* ordered Si0.5Ge0.25Sn0.25 (I2_12_12_1), Ga incorporated on the Si sublattice (next to 2 Ge and 2 Si), 1 in 16: HSE06 calculated maximum gap around the Fermi energy 0.691 eV, calculated E_LUMO − E_HOMO 0.000 eV
* Zr3RuO (zirconium ruthenium oxide) (Cmcm), (110)-oriented surface, 6.3 Å film: PBEsol avg. NN distance rNN 2.289 angstrom, film thickness measured between the outermost atomic centers 5.154 angstrom, min. internuclear distance 2.123 angstrom
* Zr5C3N2 (C2/m), Ti incorporated on the Zr sublattice (site 3 of 3), 1 in 15: PBEsol near-Fermi-level density of states (DOS, window half-width ≈ 0.4 eV) 0.243 states/eV per atom
* SrMgBiI (strontium magnesium bismuth iodide) (R-3m): rVV10 electron effective mass m* 0.14 m₀
* BaCaNi4Ge2 (P-6m2), (11-20) surface, 8.1 Å film: r2SCAN avg. NN distance rNN 2.491 angstrom, film thickness measured between the outermost atomic centers 7.521 angstrom, min. internuclear distance 2.321 angstrom
* Sc2Zr3C4 (scandium zirconium carbide) (C2/m), (001)-oriented surface, 14.1 Å film: PBEsol work function φ 2.50 eV
* CaScSe2 (calcium scandium selenide) (R-3m), (10-10)-oriented surface, 4.5 Å film: PBEsol work function φ 3.06 eV
* NaTiS2 (sodium titanium sulfide), (11-20)-oriented film, about 10 Å thick, with Ag for the outermost Na: HSE06 work function φ 4.43 eV
* Pt2AuCu (P63/mmc), (11-20) surface, 5.5 Å film: r2SCAN work function φ 5.26 eV
* AgZn2GaO4 (silver zinc gallium oxide) (I-42m), (100)-oriented surface, 7.2 Å film: PBEsol surface energy 1.22 J m-2
* Ca-Rh-Pt compound Ca2RhPt3 (R-3m), neutral interstitial O atom, 24-atom cell, from the pure elements: HSE06 (remark: doubtful: it includes the strain energy of another functional's geometry) formation energy E_f -0.43 eV
* Sr-La-Ag compound SrLaAg10 (Pmmm), Au incorporated on the Ag sublattice (site 2 of 5), 1 in 20: WC (remark: doubtful: it includes the strain energy of another functional's geometry) substitution energy -0.41 eV
* Sc2Ir3Rh3B4 (scandium iridium rhodium boride) (P2/m), Fe incorporated on the Rh sublattice (site 1 of 3), 1 in 6: BEEF-vdW near-Fermi-level density of states (DOS, window half-width ≈ 0.4 eV) 0.386 states/eV per atom, spin polarisation in the vicinity of the Fermi level 9.65 %, total spin moment ms of the cell 1.032 μ_B, largest local spin magnetic moment μ_spin 0.175 μ_B
* Y-Sc-In compound Y2ScIn2 (P4/mbm), (100)-oriented surface, 7.8 Å film: PET-MAD-S 1.6 (machine-learned potential) surface energy 1.42 J m-2
* Sr3PbTe4 (strontium lead telluride) (P4/mmm), neutral Sr-on-Pb antisite, 32-atom cell, from the pure elements: r2SCAN+rVV10 formation energy E_f -3.09 eV
* Rb4IrO4 (rubidium iridium oxide) (C2/m), (010)-oriented surface, 12.9 Å film: HSE06 electron affinity (EA) 2.20 eV
* ordered Sc0.4In0.2Al0.4N (Imm2): optPBE-vdW hole conductivity effective mass (directional harmonic mean) 0.522 m₀
* InLaPo2 (Amm2), Pb incorporated on the In sublattice, 1 in 6: r2SCAN+rVV10+SOC (remark: doubtful: it includes the strain energy of another functional's geometry) substitution energy 0.64 eV
* alpha-quartz GeO2, (10-11)-oriented surface, 6.9 Å film: AM05 (remark: doubtful: it includes the strain energy of another functional's geometry) surface energy 1.07 J m-2
* BeGePAs (Cc), Si substituting for P, 1 in 8: MACE-MPA-0+D3(BJ) (machine-learned potential) substitution energy 1.20 eV
* Ba-Ca compound Ba8Ca (I4/mmm), (110)-oriented surface, 9.0 Å film: HSE06 calculated bandgap energy 0.00 eV
* A15 PdV3 (Pm-3n), Si incorporated on the vanadium sublattice, 1 in 24: HSE06 near-Fermi-level density of states (DOS, window half-width ≈ 0.4 eV) 0.781 states/eV per atom
* Zr-Co-Pd compound Zr4CoPd (P4/mcc): EAM (force field) K0 127 GPa
* Y4N2Te3 (C2/m): PBEsol hole conductivity effective mass (directional harmonic mean) 0.257 m₀
* MgAg2TiS4 (magnesium silver titanium sulfide) (I-4): HSE06 E_f -0.96 eV per atom
* AgCrTe2 (silver chromium telluride) (R-3m), (10-10)-oriented surface, 5.7 Å film: r2SCAN+rVV10 (remark: doubtful: it includes the strain energy of another functional's geometry) surface energy 0.57 J m-2
* ordered Mg0.5Hg0.5Te (Pmn2_1): PBEsol volume 33.9 Å3/atom
* Zr-Zn-In compound Zr4ZnIn (C2/m), (110)-oriented surface, 7.2 Å film: HSE06 (remark: doubtful: it includes the strain energy of another functional's geometry) surface energy 1.57 J m-2
* Y3Sc2InN6 (yttrium scandium indium nitride) (P2/m), neutral In-on-Sc antisite, 24-atom cell: sX-LDA calculated maximum gap around the Fermi energy 1.542 eV, calculated E_LUMO − E_HOMO 1.542 eV
* Pd3AuSb8 (palladium gold antimonide) (R-3): PBEsol E_f -0.30 eV per atom
* NbSrNO2 (I4cm): RPA@r2SCAN E_f -2.45 eV per atom
* Ba9In4 (I4/m), (101) surface, 5.4 Å film: r2SCAN near-Fermi-level density of states (DOS, window half-width ≈ 0.2 eV) 0.768 states/eV per atom